Calculations on interstitial O near the interface of amorphous HfO2 on amorphous In3GaZn2O8 (1.0 Å into the amorphous HfO2 from interface 1, bonded to 2 Hf + 1 O + 1 Zn at charge +2, bonded to 1 Hf + 1 In + 1 Zn at charge -2) with HSE06 (remark: one site in one model; a metastable level; this method missed its lab check; includes rebonding) yield a mass-weighted distortion ΔQ (0/-1) of 11.0 amu^½ Å. Calculations on an ordered monolayer of the alkene C10H20 (Si-H* + R-CH=CH2 → Si-CH2CH2R*, R = octyl) on H-passivated Si(110) surface with one H per top-layer Si (4.79 molecules per square nanometre, with 2 in the computational cell) with rev-vdW-DF2 (remark: this kind of calculation missed its lab check; such tilts were far too large) yield an average tail tilt angle from the surface normal of 30.5 deg. Calculations on interstitial H near the interface of Al2O3 on In0.5Ga0.5As(110) (8.0 Å into the In0.5Ga0.5As from interface 2, the lower (110) face of In0.5Ga0.5As against Al2O3, bonded to 1 As at charge +1, bonded to 1 Ga at charge -1) with TASK (remark: one site in one model; its depth differs with its charge; the same calculation in HSE06 missed its lab check) yield a U_eff (q = 0) of -1.19 eV. With PBEsol, we obtain for the band of the antisymmetric deformation of CH3 bonded to N (3 modes per cell) at the reacting site after the step SiMe3(NMe2) → SiMe3* + NMe2* on adsorbate-free GaAs(110) (1.4 nm² surface cell) (remark: the product may have lower forms) an intensity-weighted mean harmonic frequency of 1422 cm-1. Calculations on nitrogen incorporated in place of oxygen in an amorphous In-Zn-O network (In-to-Zn ratio of 2 to 1) (at the oxygen site bound to zinc at 1.94 and 2.03 Å and to indium at 2.19 and 2.20 Å prior to defect formation) with DD-PBE0 (remark: a learned potential made the glass; not checked against measurements, and a related check on crystals missed; a single hole may be bound too weakly; one site in one model) yield a defect correlation energy U_eff of -0.17 eV. With DD-PBE0 on HSE06 geometries, we obtain for Ti on Hf's site next to Y on Hf's site in HfO2 (Pca21) (charge 0, spin 1/2, about C1 symmetry, nucleus: Hf with 7 O at 2.08 to 2.20 Å, 2.13 Å from the atom with the most spin) (remark: a lower, rearranged state exists; the electron may be partly the host's own) an atomic spin population (Voronoi partitioning) of -0.007 electrons. Calculations on the reaction CH3CH(CH3)NC(CH2)NCH(CH2)CH2* → CH3C(CH3)NC(CH2)NCH(CH2)CH2* + H* on Ni/Si-terminated NiSi(010) (axes b < a < c) with rev-vdW-DF2 yield a length of the breaking C-H bond in the transition state of 2.38 angstrom, an imaginary frequency of the transition state (magnitude, rigid slab) of 98 cm-1, a net atomic Bader charges summed over the adsorbate in the transition state of -2.02 e and a ZPVE correction to the forward barrier height of -0.17 eV. With HSE06 on r²SCAN geometries, we obtain for an O atom (bonded to 2 In, 1 Ga and 1 Zn; 2.31 Å from the defect) at interstitial H (charge -1; as a hydroxyl; nearest metals Zn at 2.4 Å, Zn at 2.4 Å, In at 2.6 Å, In at 2.7 Å and Ga at 3.1 Å) in a-InGaZnO (In:Ga:Zn = 5:1:6) (remark: such values missed their lab check; a learned potential made the glass; it may ionize in a larger cell; metals trap two of the electrons, and in HSE06 such forms are almost never as stable as charge +1) a ¹⁷O quadrupole coupling C_Q (eQV_zz/h) of -2.45 MHz. Calculations on a nearest-neighbor Zr<sub>Al</sub>–Sc<sub>Al</sub> pair in aluminum nitride (AlN) (charge 0, spin 1/2, about C1 symmetry, nucleus: Zr with 4 N at 2.04 to 2.12 Å, part of the defect and with the most spin) with PBEsol on HSE06 geometries (remark: hardly checked against measurements for such a metal; the orbital term is left out, and may be large; the isotropic part lacks core polarization) yield a b(⁹¹Zr) (axial hf coupling, A∥ = a + 2b) of -24.2 MHz. Calculations on the reaction Ru(dmpd)2* + O* → Ru(CH3C(CH)CHC(CH2)CH3)(dmpd)* + OH* on Ru(0001) precovered with 7.5 O per nm² (1.59 nm² cell, dmpd: 2,4-dimethylpentadienyl) with rev-vdW-DF2 (remark: this method missed its lab check on clean surfaces' barriers) yield a ΔE‡ from the separately adsorbed reactants of 1.08 eV. Calculations on C<sub>2</sub>H<sub>5</sub> adsorbed on Ir(111) already carrying 7.8 Cl adatoms per square nanometre (supercell area of 1.03 nm²) with RPBE//rev-vdW-DF2 (remark: the same calculation in rev-vdW-DF2 missed its lab check on clean surfaces; the layer rearranges into a higher form than its reference, and a lower one may exist; the search may have missed a lower arrangement of the layer) yield an energy of formation from CH<sub>4</sub>(g) and H<sub>2</sub>(g) of 2.77 eV and an adsorption energy relative to that on the clean surface (positive = destabilized) of 1.19 eV. Calculations on SiH<sub>2</sub>Cl<sub>2</sub>* → SiHCl<sub>2</sub>* + H* on the Si-terminated CoSi<sub>2</sub>(111) surface with 1.3 iPr-amd/nm² preadsorbed (1.49 nm² cell, iPr-amd: N,N'-diisopropylacetamidinate) with RPBE//rev-vdW-DF2 yield a reverse activation energy relative to the separately adsorbed products of 1.80 eV and a transition-state energy referenced to the vapor-phase reactant of 1.94 eV. With r²SCAN on HSE06 geometries, we obtain for S<sub>O</sub> in HZO (HfZrO<sub>4</sub>) (Pc) (polar orthorhombic phase, Hf and Zr in alternate (001) planes, charge +1, spin 1/2, on the O site with 2 Hf and 1 Zr at a mean 2.11 Å, about C1 symmetry, nucleus: Zr with 6 O at 2.03 to 2.35 Å and 1 S at 2.50 Å, 2.5 Å from the atom with the most spin) (remark: this charge is never the stable one) a ⁹¹Zr quadrupole coupling constant C<sub>Q</sub> of -36.6 MHz and an atomic spin population (Voronoi partitioning) of -0.007 electrons. With r2SCAN, we obtain for Sc on Nb's site in ferroelectric LiNbO3 (R3c) (remark: the spin is unsure; this charge state isn't settled) a Sc local moment for q = +4 (PAW sphere) of -0.02 μB and a Sc local moment for q = +1 (PAW sphere) of -0.01 μB. Calculations on the reaction cyclo[C(CHCHO)CHCHCHCH]* + O* → cyclo[C(CHCO)CHCHCHCH]* + OH* on Rh(100) with rev-vdW-DF2 yield a length of the breaking C-H bond in the transition state of 1.40 angstrom, a H–O distance in the transition state, forming bond of 1.24 angstrom, an imaginary frequency of the transition state (magnitude, rigid slab) of 1525 cm-1, a net atomic Bader charges summed over the adsorbate in the transition state of -1.13 e and a ZPVE correction to the forward barrier height of -0.13 eV. Calculations on Si3Ge (P-4m2) with Tl on 6.25% of the Ge sites (7.5×10²⁰ cm⁻³) (ordered alloy, periodic array of neutral dopants, at the undoped r2SCAN lattice, no spin-orbit coupling) with TASK on r²SCAN geometries (remark: not checked against measurements) yield a ratio of free-hole concentration to dopant concentration of 1.